Computed values

[DFT (PBEsol)] zinc blende Al0.75Sc0.25N with La on 2.08% of the cation sites, stress-free, one quasi-random Al35Sc12LaN48 cell (remark: not checked against measurements): energy relative to the wurtzite phase = 102.3 meV per formula unit
[DFT (PBEsol)] rock salt ZnO with uncompensated vacancies on 2.08% of the O sites, stress-free, Zn48O47 cell (remark: the same calculation in r2SCAN+rVV10 missed its lab check): energy relative to the wurtzite phase = 230.0 meV per formula unit
[DFT (LDA)] zinc blende Al0.67Sc0.33N in which O replaces 12.5% of the anions and 4.17% of the cation sites are vacant for charge compensation, stress-free, one quasi-random Al30Sc16N42O6 cell (remark: not checked against measurements): energy relative to the wurtzite phase = 109.3 meV per formula unit
[DFT (r2SCAN)] NaCl-type Al0.83Sc0.17N with La substituting 8.33% of the cations, stress-free, one quasi-random Al36Sc8La4N48 cell (remark: the same calculation in r2SCAN+rVV10 missed its lab check): energy relative to the wurtzite phase = 367.9 meV per formula unit
[DFT (PBEsol)] Zn-Zr co-doped h-BN-like GaN (16.7% Zn, 16.7% Zr of cation sites), constrained to be planar, stress-free, one quasi-random Ga32Zn8Zr8N48 cell (remark: not checked against measurements): energy relative to the wurtzite phase = 260.0 meV per formula unit
[DFT (r2SCAN)] Mg-Si codoped zincblende AlN with 8.33% and 8.33% of the cations replaced, respectively, stress-free, one quasi-random Al40Mg4Si4N48 cell (remark: not checked against measurements): energy relative to the wurtzite phase = 23.7 meV per formula unit
[DFT (r2SCAN)] cubic rocksalt (B1) GaN with magnesium and hafnium substituting 12.5% and 12.5% of the cations, respectively, stress-free, one quasi-random Ga36Mg6Hf6N48 cell (remark: the same calculation in r2SCAN+rVV10 missed its lab check): energy relative to the wurtzite phase = 549.8 meV per formula unit
[DFT (r2SCAN)] NaCl-type Al0.75Sc0.25N with B substituting 2.08% of the cations, stress-free, one quasi-random Al35Sc12BN48 cell (remark: the same calculation in r2SCAN+rVV10 missed its lab check): energy relative to the wurtzite phase = 207.9 meV per formula unit
[HSE06 on r2SCAN+rVV10 geometries] layered hexagonal AlN (constrained planar) with 41.7% of the cations replaced by Sc in complete columns along the c axis, stress-free, Al28Sc20N48 cell (remark: not checked against measurements): energy relative to the wurtzite phase = 70.0 meV per formula unit
[DFT (PBEsol)] NaCl-type GaN with Lu substituting 41.7% of the cations, stress-free, one quasi-random Ga28Lu20N48 cell (remark: the same calculation in r2SCAN+rVV10 missed its lab check): energy relative to the wurtzite phase = 284.5 meV per formula unit
[HSE06 on r2SCAN+rVV10 geometries] zinc blende GaN with Ti on 18.8% of the cation sites and compensating vacancies on 6.25% of the cation sites, stress-free, one quasi-random Ga36Ti9N48 cell (remark: not checked against measurements): energy relative to the wurtzite phase = 38.6 meV per formula unit
[HSE06 on r2SCAN+rVV10 geometries] Mg-Zr codoped zincblende GaN with 25% and 25% of the cations replaced, respectively, stress-free, one quasi-random Ga24Mg12Zr12N48 cell (remark: not checked against measurements): energy relative to the wurtzite phase = 70.9 meV per formula unit
[DFT (LDA)] zinc blende Ga0.75Sc0.25N doped with 4.17% La on the cation sites, stress-free, one quasi-random Ga34Sc12La2N48 cell (remark: not checked against measurements): energy relative to the wurtzite phase = 60.2 meV per formula unit
[DFT (PBEsol)] layered hexagonal (held flat) AlN with Ca on 12.5% of the cation sites and Zr on 12.5% of the cation sites, stress-free, one quasi-random Al36Ca6Zr6N48 cell (remark: not checked against measurements): energy relative to the wurtzite phase = 128.4 meV per formula unit
[r2SCAN+rVV10] cubic rocksalt (B1) Al0.67Sc0.33N with calcium and silicon substituting 4.17% and 4.17% of the cations, respectively, stress-free, one quasi-random Al28Sc16Si2Ca2N48 cell (remark: this method missed its lab check): energy relative to the wurtzite phase = 137.2 meV per formula unit
[r2SCAN+rVV10] layered hexagonal phase of Al0.67Sc0.33N with a gadolinium cation fraction of 2.08%, constrained to stay flat, stress-free, one quasi-random Al31Sc16GdN48 cell (remark: not checked against measurements): energy relative to the wurtzite phase = 82.6 meV per formula unit
[DFT (PBEsol)] zinc blende Al0.75Sc0.25N with Ga on 33.3% of the cation sites, stress-free, one quasi-random Al20Ga16Sc12N48 cell (remark: not checked against measurements): energy relative to the wurtzite phase = 70.9 meV per formula unit
[DFT (PBEsol)] zinc blende Ga0.75Sc0.25N doped with 33.3% Al on the cation sites, stress-free, one quasi-random Ga20Al16Sc12N48 cell (remark: not checked against measurements): energy relative to the wurtzite phase = 59.2 meV per formula unit
[DFT (LDA)] Ca-Ta co-doped h-BN-like AlN (4.17% Ca, 2.08% Ta of cation sites), constrained to be planar, stress-free, one quasi-random Al45Ca2TaN48 cell (remark: not checked against measurements): energy relative to the wurtzite phase = 158.5 meV per formula unit
[DFT (r2SCAN)] hafnium-doped, cation-deficient AlN, hexagonal BN-like polymorph with planarity enforced, 18.8% dopant and 6.25% compensating vacancies on cation sites, stress-free, one quasi-random Al36Hf9N48 cell (remark: not checked against measurements): energy relative to the wurtzite phase = 98.1 meV per formula unit
[r2SCAN+rVV10] Ca-Hf codoped zincblende Al0.67Sc0.33N with 2.08% and 2.08% of the cations replaced, respectively, stress-free, one quasi-random Al30Sc16HfCaN48 cell (remark: not checked against measurements): energy relative to the wurtzite phase = 122.8 meV per formula unit
[DFT (r2SCAN)] sphalerite-type Al0.75Sc0.25N with 12.5% Zn occupancy of the cation sites and a compensating vacancy fraction of 4.17% on the N sites, stress-free, one quasi-random Al30Sc12Zn6N46 cell (remark: not checked against measurements): energy relative to the wurtzite phase = 69.9 meV per formula unit
[r2SCAN+rVV10] anion-substituted rock-salt AlN with O on 6.25% of the anion sublattice and compensating vacancies on 2.08% of the cation sublattice, stress-free, Al47N45O3 cell (remark: this method missed its lab check): energy relative to the wurtzite phase = 289.2 meV per formula unit
[HSE06 on r2SCAN+rVV10 geometries] layered hexagonal phase of AlN with a scandium cation fraction of 45.8%, constrained to stay flat, stress-free, one quasi-random Al26Sc22N48 cell (remark: not checked against measurements): energy relative to the wurtzite phase = 21.3 meV per formula unit